DFT results

r2SCAN predicts that InAlN2 (Pca2_1, orthorhombic) (cell parameters taken from GaAlN2) has an orientationally averaged effective hole mass (harmonic average) of 0.727 mₑ.
rVV10 gives C22H24S2 (P-1, triclinic) (under 1 GPa) (remark: doubtful) an orientationally averaged effective hole mass (harmonic average) of 2.259 mₑ.
TASK predicts that Al6Se5S (P3m1, trigonal) (under 0.5 GPa) has an orientationally averaged effective hole mass (harmonic average) of 0.656 mₑ.
OFR2 predicts that C26H26Br2N2O3 (P-1, triclinic) (remark: doubtful) has an orientationally averaged effective hole mass (harmonic average) of 2.187 mₑ.
AM05 predicts that CsAlTe2 (C2/c, monoclinic) has an orientationally averaged effective hole mass (harmonic average) of 0.970 mₑ.
HLE16 gives Ge6H14O5 (C2) (at 3 GPa) (remark: doubtful) an orientationally averaged effective hole mass (harmonic average) of 2.423 mₑ.
rev-vdW-DF2 predicts that SbAs3Se6 (P2_1/m, monoclinic) has an orientationally averaged effective hole mass (harmonic average) of 0.512 mₑ.
r2SCAN+D3(BJ) gives C13H10N4O5 (C2, monoclinic) (remark: doubtful) an orientationally averaged effective hole mass (harmonic average) of 3.642 mₑ.
PBEsol gives PbCd3S4 (Pm) (+2.25% biaxial strain in the (001) plane, other dimensions held) an orientationally averaged effective hole mass (harmonic average) of 0.835 mₑ, a total energy per atom referenced to zero strain of 8.474 meV per atom and a mean in-plane stress σ_∥ (positive = tensile) of 2.399 GPa.
PBEsol gives MgLi2SnS4 (I-42m, tetragonal) (remark: doubtful) an orientationally averaged effective hole mass (harmonic average) of 0.707 mₑ.
AK13 predicts that Cd5Mg2S6Se (R3m, rhombohedral) has an orientationally averaged effective hole mass (harmonic average) of 0.801 mₑ.
r2SCAN gives Kr (P63/mmc) (+2% uniaxial strain along [1-100], other dimensions held) (remark: doubtful) an orientationally averaged effective hole mass (harmonic average) of 3.274 mₑ.
r2SCAN gives CaSnC2O6 (R-3) an orientationally averaged effective hole mass (harmonic average) of 2.579 mₑ.
SCAN predicts that Ba2Bi2O5 (Ima2) has an orientationally averaged effective hole mass (harmonic average) of 0.308 mₑ.
PBEsol gives beta-TaNO (under 20 GPa) (remark: doubtful) an orientationally averaged effective hole mass (harmonic average) of 1.240 mₑ.
PBEsol predicts that HgZn4SeTe4 (Cm, monoclinic) (under 4.5 GPa) has an orientationally averaged effective hole mass (harmonic average) of 0.361 mₑ.
r2SCAN+D3(BJ)-ATM gives monoclinic benzene (C6H6) (biaxially strained by +3% in the (001) plane) (remark: doubtful) an orientationally averaged effective hole mass (harmonic average) of 2.693 mₑ.
LDA (VWN) predicts that MoTe2 (P-6m2) (at 2 GPa) has an orientationally averaged effective hole mass (harmonic average) of 2.009 mₑ.
r2SCAN gives rhombohedral LaAlO3 (+3% [0001]/[11-20] shear strain) an orientationally averaged effective hole mass (harmonic average) of 1.482 mₑ, a median photon energy of the optical transitions of 9.646 eV, a total energy per atom referenced to zero strain of 3.004 meV per atom and a shear stress component of 3.216 GPa.
AM05 predicts that Mg4Zr3TiO12 (P4/mmm, tetragonal) (under 2 GPa) has an orientationally averaged effective hole mass (harmonic average) of 1.669 mₑ.
SG4 gives thiourea (CH4N2S) (Pnma) (at 2 GPa) (remark: doubtful) an orientationally averaged effective hole mass (harmonic average) of 1.111 mₑ.
PBEsol predicts that Ba3Bi2P4 (C2/c, monoclinic) has an orientationally averaged effective hole mass (harmonic average) of 0.502 mₑ.
r2SCAN gives LuScCu2O2Se2 (P4mm) (-1.5% uniaxial strain along [110]) (remark: doubtful) an orientationally averaged effective hole mass (harmonic average) of 0.623 mₑ.
optPBE-vdW gives HfZrSeS5 (Pm, monoclinic) an orientationally averaged effective hole mass (harmonic average) of 0.693 mₑ.
LDA predicts that C10H4Br2N4S4 (P2_1/c, monoclinic) (under 3 GPa) has an orientationally averaged effective hole mass (harmonic average) of 1.028 mₑ.
LDA (VWN) predicts that MgTiN2 (R-3m, rhombohedral) (remark: doubtful: the gap is so narrow that the bands may be inverted) has an orientationally averaged effective hole mass (harmonic average) of 0.377 mₑ.
LDA gives CsTlNaYCl6 (F-43m, cubic) (remark: doubtful) an orientationally averaged effective hole mass (harmonic average) of 1.567 mₑ.
PBEsol predicts that Zn4In2AsPN8 (Pm, monoclinic) (remark: doubtful) has an orientationally averaged effective hole mass (harmonic average) of 1.019 mₑ.
r2SCAN gives Cd3BeS2Te2 (Pm, monoclinic) (biaxially strained by -1.5% in the (001) plane) an orientationally averaged effective hole mass (harmonic average) of 0.305 mₑ, a total energy per atom referenced to zero strain of 3.900 meV per atom and a mean in-plane stress σ_∥ (positive = tensile) of -1.428 GPa.
BEEF-vdW gives C7H10Se5 (P1) (remark: doubtful) an orientationally averaged effective hole mass (harmonic average) of 3.255 mₑ.
optB88-vdW gives CsRbBr2Cl4 (R-3m, rhombohedral) (remark: doubtful) an orientationally averaged effective hole mass (harmonic average) of 2.550 mₑ.
PBEsol gives AgBC4As4 (P-43m, cubic) (remark: doubtful) an orientationally averaged effective hole mass (harmonic average) of 2.090 mₑ.